Ta$_2$W$_2$GeSi$_7$ (Imm2, orthorhombic), $\mathrm{Va_{Si}}^{0}$ defect (site 4 of 7), 24-atom simulation cell, with respect to the elemental phases
functional: PET-OMat-S (machine-learned potential)
formation energy: 2.58 eV

PtTe$_2$ (platinum ditelluride) (P-3m1, trigonal), $\mathrm{H_{i}}^{0}$ defect, 27-atom supercell, Te-rich conditions
functional: GGA-PBE
remark: doubtful: it includes the strain energy of another functional's geometry
formation energy: 1.05 eV

Pt$_2$Al$_3$ (P-3m1, trigonal), $\mathrm{Va_{Pt}}^{0}$ defect, 30-atom supercell, Al-rich conditions
functional: PET-OMAD-S (machine-learned potential)
formation energy: 0.76 eV

ZnCd$_3$Se$_4$ (P-43m, cubic), $\mathrm{Va_{Se}}^{0}$ defect, 32-atom simulation cell, with respect to the elemental phases
functional: PBE+D3(BJ)
remark: doubtful: it includes the strain energy of another functional's geometry
formation energy: 2.51 eV